Calculated properties

compound & symmetry & case & functional & shortest H–Ge separation, defect charge +1 [Å] & displacement of H from the lattice site in charge state +1 [Å] & shortest H–Ge separation, defect charge 0 [Å] & displacement of H from the lattice site in charge state 0 [Å] & shortest H–Ge separation, defect charge -1 [Å] & displacement of H from the lattice site in charge state -1 [Å] \\
\hline
GeAsSe & Pnna, orthorhombic & H substituting for Se & DD-RSH-CAM & 1.53 & 0.85 & 1.61 & 0.85 & 1.55 & 0.90 \\